perovskite SrTiO3 with 1 Zr for Ti in 4 formula units, (110) film at -2% biaxial strain, space group P1, pseudocubic axes a ≤ b by PBEsol (remark: not checked against measurements; for one orientation of the dopants; omits the quantum motion that keeps real SrTiO3 non-polar; includes local shifts around the defects) → polar displacement parallel to a averaged over titanium sites 0.064 Å, b component of the average Ti polar displacement 0.062 Å, average polar shift of Ti in the c direction 0.024 Å
rutile-type TiO₂ with 2 substitutional Ga on the Ti sublattice and 1 vacancy on the O sublattice per 8-formula-unit cell, (001) film at a biaxial strain of +2%, lowest-energy atomic arrangement found, space group P1, ideal rutile basis with a ≤ b by LDA (remark: not checked against measurements; undoped rutile TiO2 comes out much too soft; includes local shifts around the defects) → polar displacement parallel to a averaged over titanium sites 0.057 Å, b component of the average Ti polar displacement 0.046 Å, average polar shift of Ti in the c direction 0.073 Å
BaTiO₃-based perovskite alloy with 1 Ga on the Ti sublattice and 1 F on the O sublattice per 8 formula units, lowest-energy configuration found, zero stress, space group Cm, pseudocubic axes with a ≤ b ≤ c by r²SCAN+rVV10 (remark: not checked against measurements; includes local shifts around the defects) → polar displacement parallel to a averaged over titanium sites 0.052 Å, b component of the average Ti polar displacement 0.052 Å, average polar shift of Ti in the c direction 0.158 Å
rutile TiO₂–ZrO₂ with (100) superlattice ordering, P2 structure, 1/3 cation layers per period, no external stress, axes as in undistorted rutile by r²SCAN+rVV10 (remark: not checked against measurements; undoped rutile TiO2 comes out much too soft) → polar displacement parallel to a averaged over titanium sites 0.000 Å, b component of the average Ti polar displacement 0.000 Å, average polar shift of Ti in the c direction 0.283 Å
rutile TiO₂ with 1 Ti replaced by Ce in a supercell of 8 formula units, stress-free, space group Cm, the ideal rutile cell's axes a ≤ b by r²SCAN+rVV10 (remark: not checked against measurements; functionals disagree on how polar it is; its symmetry isn't settled; undoped rutile TiO2 comes out much too soft; includes local shifts around the defects) → polar displacement parallel to a averaged over titanium sites 0.026 Å, b component of the average Ti polar displacement 0.026 Å, average polar shift of Ti in the c direction 0.011 Å
perovskite cell of 8 SrTiO₃ units with 4 of its strontium atoms replaced by calcium, one SQS realization, cell and positions fully optimized at 0 GPa, Pmm2, axes apc ≤ bpc ≤ cpc by LDA (remark: not checked against measurements; the perovskite cell's tilts and polarity may come from its cation order; omits the quantum motion that keeps real SrTiO3 non-polar; includes local shifts around the defects) → polar displacement parallel to a averaged over titanium sites 0.000 Å, b component of the average Ti polar displacement 0.000 Å, average polar shift of Ti in the c direction 0.141 Å
rutile TiO2 with 1 Al for Ti and 1 Ta for Ti in 8 formula units, lowest arrangement found, (110) film clamped to the lattice of SnO2, space group Cm, the ideal rutile cell's axes a ≤ b by LDA (remark: not checked against measurements; functionals give different space groups; for one orientation of the dopants; undoped rutile TiO2 comes out much too soft; includes local shifts around the defects) → polar displacement parallel to a averaged over titanium sites 0.067 Å, b component of the average Ti polar displacement 0.067 Å, average polar shift of Ti in the c direction 0.259 Å
perovskite cell of 8 SrTiO₃ units with 6 of its titanium atoms replaced by zirconium, one special quasirandom structure, stress-free, space group P21, pseudo-cubic axes ordered a ≤ b ≤ c by r²SCAN+rVV10 (remark: not checked against measurements; omits the quantum motion that keeps real SrTiO3 non-polar; includes local shifts around the defects) → polar displacement parallel to a averaged over titanium sites 0.000 Å, b component of the average Ti polar displacement 0.000 Å, average polar shift of Ti in the c direction 0.138 Å
rutile-type TiO₂ with 2 substitutional Bi on the Ti sublattice and 1 vacancy on the O sublattice per 16-formula-unit cell, lowest-energy config. found, stress = 0, SG Cm, ideal rutile axes, a ≤ b by r²SCAN+rVV10 (remark: not checked against measurements; the rutile cell can't hold a distortion that may lower it; undoped rutile TiO2 comes out much too soft; includes local shifts around the defects) → polar displacement parallel to a averaged over titanium sites 0.026 Å, b component of the average Ti polar displacement 0.026 Å, average polar shift of Ti in the c direction 0.018 Å
rutile-type TiO₂ with 2 substitutional Al on the Ti sublattice and 1 vacancy on the O sublattice per 8-formula-unit cell, lowest-energy configuration found, (101) film coherently strained to SnO₂, space group P1, ideal rutile axes by PBEsol (remark: not checked against measurements; undoped rutile TiO2 comes out much too soft; includes local shifts around the defects) → polar displacement parallel to a averaged over titanium sites 0.106 Å, b component of the average Ti polar displacement 0.072 Å, average polar shift of Ti in the c direction 0.070 Å
perovskite SrTiO3 with 1 Y for Ti and 1 interstitial H in 4 formula units, lowest arrangement found, stress-free, space group P1, pseudocubic axes a ≤ b ≤ c by LDA (remark: not checked against measurements; omits the quantum motion that keeps real SrTiO3 non-polar; includes local shifts around the defects) → polar displacement parallel to a averaged over titanium sites 0.004 Å, b component of the average Ti polar displacement 0.009 Å, average polar shift of Ti in the c direction 0.129 Å
rutile TiO₂–HfO₂ with (110) superlattice ordering, alternating 1 and 1 cation layers, stress-free, space group Pm, axes of the ideal rutile cell with a ≤ b by PBEsol (remark: not checked against measurements; undoped rutile TiO2 comes out much too soft) → polar displacement parallel to a averaged over titanium sites 0.136 Å, b component of the average Ti polar displacement 0.136 Å, average polar shift of Ti in the c direction 0.075 Å